Calculated properties

We ran r²SCAN+rVV10 on perovskite strontium hafnium sulfide and found that its volume is 23.0 Å3/atom.
When LiTiV2N4 (space group Cmmm) is calculated with PBEsol, the D_calc is 5.23 g cm⁻³, the energy relative to competing phases is 69 meV/atom and the Fermi-level density of states is 0.43 per eV per atom.
When monoclinic HfSc2Se5 (space group No. 12) is calculated with r²SCAN+rVV10, the calculated lowest direct bandgap is 1.17 eV.
We ran r²SCAN+rVV10 on triclinic Po4O16SeTe3 (space group No. 1) and found that its formation energy is -1.08 eV atom⁻¹.
We ran r²SCAN on poitevinite (CuSO4·H2O) and found that its formation energy is -1.19 eV atom⁻¹. As measured, it has a formation enthalpy of -1083 kJ/mol for CuSO4(H2O) (298 K).
When trigonal Ag3Fe2B (space group No. 164) is calculated with r²SCAN, the volume is 13.8 Å3/atom.
We ran r²SCAN+rVV10 on Zn9P2Se6 (space group Imm2) and found that its formation energy is -0.61 eV atom⁻¹.
We ran r²SCAN+rVV10 on rhombohedral YSbSe2 (space group No. 166) and found that its total magnetic moment per atom is 0.00 μB/atom.
We ran r²SCAN on tetragonal Hg4Ti2Hf (space group No. 139) and found that its total magnetic moment per atom is 0.00 μB/atom.
We ran r²SCAN+rVV10 on GeSb6Te4 (space group R-3m) (no spin) and found that its D_calc is 6.44 g cm⁻³, its E_coh per atom is 2.86 eV atom⁻¹ and its Fermi-level density of states is 0.04 per eV per atom.
When the (01-12) surface plane of trigonal Co3Fe2Mn (space group No. 164) is calculated with r²SCAN, the work function is 4.87 eV.
We ran the study of doping limits (r²SCAN+rVV10, against HSE06's band edges) on AlNbCl8 (space group Immm) and found that its n-type dopability limit below the conduction-band minimum (CBM) is -0.62 eV.
When monoclinic Ga2Ca3P4 (space group No. 15) is calculated with r²SCAN, the volume is 22.2 Å3/atom.
When the (110) surface of SrBi2O4 (space group C2/c) is calculated with r²SCAN+U, the surface energy γ is 0.32 J m⁻².
We ran HSE06 with spin-orbit coupling where it matters, at 300 K on monoclinic aluminum selenide (space group No. 9) (carriers: holes) and found that its valence-band DOS effective mass md* from HSE06 is 2.63 m0.
When La5Sc3Ti3O18 (space group P-1) is calculated with r²SCAN, the formation energy is -3.70 eV atom⁻¹.
When monoclinic Ru4Li5O12 (space group No. 10) is calculated with r²SCAN, the total magnetic moment per atom is 0.00 μB/atom.
We ran PBEsol on Sc4Hf3O12 (space group P-1) and found that its G-modulus is 78 GPa and its elastic modulus (E) is 206 GPa.
When the (1 1 0) surface plane of orthorhombic ZrSm2PbO7 (space group No. 40) is calculated with r²SCAN (remark: 4f levels left out), the IP is 6.17 eV.
When the (0001) surface plane of hexagonal GaPtTi (space group No. 194) is calculated with r²SCAN (remark: on the second side of (0001), nearest to Pt and Ti), the final-state energy for CH4 dissociation onto adjacent sites (r2SCAN) is 0.24 eV.
When rhombohedral Cr2NiTe3 (space group No. 167) is calculated with r²SCAN, the D_calc is 6.88 g cm⁻³, the energy relative to competing phases is 118 meV/atom, the E_coh per atom is 3.34 eV atom⁻¹ and the Fermi-level density of states is 0.46 per eV per atom.
We ran r²SCAN on the (100) surface of CaAgGe (space group Pnma) and found that its NH3 adsorption energy ΔE_ads in the molecular state from r2SCAN is -0.96 eV.
When monoclinic WV4C4 (space group No. 14) is calculated with r²SCAN, the volume is 10.1 Å3/atom.
We ran the study of doping limits (r²SCAN+rVV10, against HSE06's band edges) on Zr4SeS7 (space group P3m1) and found that its p-type dopability limit above the valence band edge is 0.63 eV and its n-type dopability limit below the conduction-band minimum (CBM) is -0.80 eV.